Calculated properties

- Sc2MnPd9 in P4/mmm, Lu substituting for Sc, 1 in 4: r2SCAN meta-GGA substitution energy -0.10 eV
- Hf$_{3}$Fe$_{2}$Ni in P4/mmm, Co$_{\mathrm{Ni}}$, 1 in every 4 substituted: HSE06 hybrid DFT substitution energy 0.41 eV